## otherwise clean GaAs(001)-c(4×4)β, reaction C2H5* → C2H5(g) (desorption of a radical) at a surface As atom, a neighbouring As bears nothing, the dimer is the middle one of its block, 1.28 nm² cell
rev-vdW-DF2//r2SCAN+rVV10 results
remark: not checked against measurements
desorption energy: 1.32 eV

## Al substituting for Si at the Σ11 (113)[1-10] symmetric tilt grain boundary in fluorite NiSi2, one solute atom per 0.72 nm²
r2SCAN results
remark: not checked against measurements
Rice-Wang change in the work of separation per solute atom (negative if embrittling) (solute left where the cleavage finds it): 0.57 eV
change in the work of separation per area (solute left where the cleavage finds it): 0.13 J/m²
free-surface segregation energy from a substitutional site in bulk NiSi2 (negative if bound) (solute left where the cleavage finds it): 0.70 eV

## β-silicon nitride (P63/m), point defect C_N, charge 0, spin 1/2, on the N site with 3 Si at a mean 1.73 Å, about C3h symmetry, nucleus: Si with 4 N at 1.73 Å, 4.32 Å from the atom with the most spin, mean of 6 alike
PBEsol on HSE06 geometries results
net spin on the atom (in its Voronoi cell): 0.001 electrons

## Ti(CH3)Cl2* + AlH3Cl* ⟶ TiH(CH3)Cl2* + AlH2Cl* step at the Al-terminated γ-TiAl (110) slab
harmonic transition-state theory on rev-vdW-DF2 results
remark: this method missed its lab check on barriers; a bond is so stretched that an adsorbate may be little more than its pieces; no saddle, as the path falls straight to the products
log10 of the forward rate constant in s⁻¹ (200 °C, per site at unit coverages): 12.6
log10 of the forward rate constant in s⁻¹ (300 °C, per site at unit coverages): 12.6
log10 of the forward rate constant in s⁻¹ (400 °C, per site at unit coverages): 12.6
log10 of the backward rate constant in s⁻¹ (300 °C, per site at unit coverages): 10.7

## Sn-doped polar orthorhombic Hf0.5Zr0.5O2 (Pca2₁) with Sn on 18.8% of cation sites, fully relaxed (zero stress), one Hf13Zr13Sn6O64 SQS realization, single ferroelectric domain, Voigt axes 1 ∥ long lattice vector and 3 ∥ P counted from fluorite
PBEsol results
remark: not checked against measurements
piezoelectric constant d33,f of a clamped film (along c): -7.28 pm/V

## amorphous In-Ga-Zn-O (In:Ga:Zn = 5:1:6), Zn atom (neighbours O at 1.93, 1.96, 1.99 and 2.02 Å; nearest metal Zn at 2.76 Å), defect-free, melt-quenched sample 3
LAK ΔSCF on r2SCAN geometries results
remark: not checked against measurements; a learned potential made the glass
core-level Zn 2p binding-energy shift (relative to its element's mean in the defect-free film): -0.11 eV

## organosilicate glass (SiCOH) with CH3/Si = 1/3 (Si30C10O55H30 model), reaction Si-CH3 + HCl → Si-Cl + CH4 of one molecule with one Si-CH3 bond, one bond chosen for a low TS, 1.84 Å long, coordination 3 O + 1 C at the attacked Si and 3 H + 1 Si at the leaving C, angles to the bond at that C 110°, 111°, 112°
PBE0-D3(BJ) on r2SCAN+rVV10 geometries results
remark: the same calculation in r2SCAN+rVV10 missed its lab check on reaction energies; the glass is a bond-switching model
reaction energy (from the free gas and the empty glass, with the by-product removed to the gas, negative if favourable): -0.97 eV

## F-doped Cu(110) (one substitutional dopant, site 3.7 Å below the surface)
r2SCAN+rVV10 on rescaled rev-vdW-DF2 geometries results
remark: the same calculation in rev-vdW-DF2 missed its lab check on pure metals
substitution energy (F taken from gaseous HF minus ½ H2, Cu returned to solid Cu): 1.86 eV

## α-quartz silica (P3221), H_i–C_Si, spin-1/2 center with charge 0 and roughly C1 symmetry
r2SCAN on HSE06 geometries results
remark: this charge is never the stable one
net spin on all the C atoms: 0.68 electrons
net spin on all the H atoms: 0.01 electrons
net spin on all the O atoms: 0.29 electrons
net spin on all the Si atoms: 0.02 electrons

## Mo(110) (bare) against a-Si3N4 terminated by NH2 at 4.3 per nm² and NH at 4.3 per nm², initial uptake of Mo(CO)6 after the inhibitor pivalic acid (100 Pa; a full layer wherever it stays), at 10 Pa precursor
transition-state theory on optB88-vdW//r2SCAN+rVV10 (no better than guessing on published processes) results
remark: r2SCAN+rVV10 missed its lab check on sticking probabilities; first steps on ideal surfaces, not a film's selectivity; one patch of a glass that a learned potential made; the slab has a lower form; this approach missed its lab check on selectivity; uptake on Mo(110) is rough; uptake on Si3N4 is rough
log10 of the uptake rate on Mo(110) over that on Si3N4 (250 °C): -4.5
log10 of the uptake rate on Mo(110) over that on Si3N4 (350 °C): -3.4

## initially bare (110) surface of rutile TiO2 after exchanging 0.9 oxygen atoms per square nanometer for 2 bromine atoms apiece, reaction O(surface) + 2 HBr(g) → 2 Br(surface) + H2O(g), periodic surface cell, 1.15 nm² in area
HSE06//r2SCAN+rVV10 results
remark: not checked against measurements; a rebuilt layer, which a real surface needn't reach; sensitive to the slab's thickness
mean reaction energy (from zero up to this coverage): -0.98 eV

## a-InGaZnO (In:Ga:Zn = 2:1:3) with one O atom replaced by F
DD-PBE0 results
remark: a learned potential made the glass; not checked against measurements
standard deviation over sites of the reaction energy of filling the O vacancy (from ½F2, charge 0 when empty and +1 when filled, Fermi level at the conduction band minimum): 0.48 eV

## reaction AlCl(OH)2(g) + e⁻ → AlCl(OH)⁺(g) + OH(g) + 2e⁻
PBE0-D3(BJ)//ωB97X-D3(BJ) results
remark: not checked against measurements
thermochemical threshold energy at 0 K: 12.89 eV

## bare (0001) surface of α-Al2O3, reaction MoF6 → MoF5* + F* (dissociative adsorption), slab model with a 1.37 nm² lateral cell
RPBE//r2SCAN+rVV10 results
remark: r2SCAN+rVV10 missed its lab check on barriers; a barrierless path may exist; a lower path may exist; the path was followed in a higher electronic state; the saddle covers only part of the step; the saddle may be that of another motion; the surface has already gained unpaired spins
activation barrier (from the adsorbed state): 0.93 eV

## gas-phase ion-pair formation e⁻ + SeH(NMe2) → SeH⁻ + NMe2⁺ + e⁻
B2GP-PLYP-D3(BJ)//ωB97X-D3(BJ) results
remark: not checked against measurements; a ground state's spin is unsure; the ion is taken intact, though it has a lower isomer
thermochemical threshold energy at 0 K: 8.75 eV

## Si–O bond-breaking reaction in aqueous HF2⁻ etching of SiGe oxide, modeled by the SiF3-OGe(OH)3 cluster, 3 additional explicit water molecules, 1 M etchant, associative mechanism
LC-ωPBE-D3(BJ)/SMD//B3LYP-D4 results
remark: this method missed its lab check
Gibbs energy barrier at 25 °C (largest rise from the reactants or any minimum reached first): 28.3 kJ/mol
log10 of the Eyring rate per bond in s⁻¹ (25 °C, 1 mol/L of etchant): 7.8

## gaseous SiClI, name: chloroiodosilylene
binary-encounter-Bethe (BEB) theory on Hartree-Fock orbitals with an ωB97M-V threshold results
remark: not checked against measurements
total electron-impact ionization cross section at 70 eV: 11.5 Å²
total electron-impact ionization cross section at 100 eV: 10.6 Å²
total electron-impact ionization cross section at 200 eV: 7.77 Å²
total electron-impact ionization cross section at 500 eV: 4.28 Å²
total electron-impact ionization cross section at 1000 eV: 2.53 Å²

## AlCl3 adsorbed on amorphous HfO2 with 6.7 OH per nm², coverage 0.84 per nm², intact
RPA+rSE@PBEsol//r2SCAN+rVV10 results
remark: not checked against measurements; one small patch, and a learned potential made the glass; counts from the monomer, though the vapour can be largely dimers; a bond of the surface opens
adsorption energy (negative if bound): -2.81 eV

## gas-phase reaction e + MnCl(CO)2 → CO⁺ + MnCl(CO) + 2e
r2SCAN-D4//ωB97X-D3(BJ) results
remark: not checked against measurements
thermochemical threshold energy at 0 K: 14.69 eV

## Sc-substituted wurtzite GaN (8.33% cation-site substitution), (0001) film, -2% biaxial strain, one Ga44Sc4N48 SQS, lowest-barrier unconstrained switching path found, 48 f.u.
r2SCAN+rVV10 results
remark: not checked against measurements
switching barrier: 119.9 meV per formula unit

## bulk solid ScF3 (Pm-3m), etch reaction ScF3(s) + 3 Hacac(g) → Sc(acac)3(g) + 3 HF(g)
RPBE//r2SCAN+rVV10 results
remark: only r2SCAN+rVV10 has a lab check's verdict
overall reaction energy per atom removed: 2.09 eV

## zincblende indium phosphide (F-43m), point defect Au_In, total magnetization (μB): 3 for q = +1, 2 for q = 0
HISS results
remark: the spin is unsure; such values missed their lab check
emission width at 0 K (electron capture at charge +1): 0.13 eV

## amorphous In-Ga-Zn-O (In:Ga:Zn = 1:2:1), O atom (bonded to 1 In, 1 Ga and 1 Zn; to 2 In and 1 Ga without the defect; 2.75 Å from the defect) at an O vacancy holding two H (charge +2; as one H on metal and a hydroxyl; the missing O was bonded to 2 In, 1 Ga and 1 Zn; nearest metals Zn at 2.0 Å, Ga at 2.1 Å, In at 2.5 Å, In at 2.9 Å and Ga at 3.2 Å)
LAK on r2SCAN geometries results
remark: such values missed their lab check; a learned potential made the glass
quadrupole coupling C_Q of ¹⁷O: 3.33 MHz

## InGaZnO4 (amorphous, low density, 5.24 g/cm³), Zn atom (neighbours O at 1.84, 1.90 and 1.97 Å; nearest metal Ga at 3.14 Å; 2.07 Å from the defect) at an O vacancy (charge +1; the missing O was bonded to 2 Ga and 1 Zn; nearest metals Ga at 1.8 Å, Zn at 2.1 Å, Ga at 2.7 Å, Zn at 3.1 Å and Zn at 3.6 Å)
r2SCAN results
remark: not checked against measurements; a learned potential made the glass; the isotropic part lacks core polarization; this form is never the stable one in HSE06
isotropic ⁶⁷Zn hyperfine coupling: 6.2 MHz
principal ⁶⁷Zn hyperfine value (smallest in size): 1.5 MHz
principal ⁶⁷Zn hyperfine value (middle in size): 3.2 MHz
principal ⁶⁷Zn hyperfine value (largest in size): 13.9 MHz